[RPBE] S substituting for Cu at the (101)[010] symmetric tilt grain boundary in θ-CuAl2, one solute atom per 0.92 nm² (remark: not checked against measurements; a lower structure of the clean boundary exists; the solute relaxes over 1 Å off that site): segregation energy from its most stable form, off the lattice sites beside an empty Cu site, in bulk CuAl2 (negative if bound) (most stable site) = -0.52 eV